First-principles data

Calculations on CsInBr3 in #225 with r2SCAN+rVV10 yield a magnetic moment per atom of 0.00 μB/atom.

Calculations on BiAs in #225 with DFT-PBE yield a magnetic moment per atom of 0.00 μB/atom.